* GaAlPSb in P3m1, (11-20) slab, film 8.2 angstroms in thickness: HSE06 electron affinity (EA) 3.6 eV
* SnS2 in I-42d, (110) surface, 11.7 Å film: r²SCAN electron affinity (EA) 4.8 eV; vs experimental value: SnS2 (P-3m1): electron affinity = 4.24 eV
* KMnS2 in C2/c, (001) surface, 4.9 Å film: PBE electron affinity (EA) 2.9 eV
* Pb6S3SeTe2 in C2/m, (100) slab, film 6.6 angstroms in thickness: r²SCAN electron affinity (EA) 4.3 eV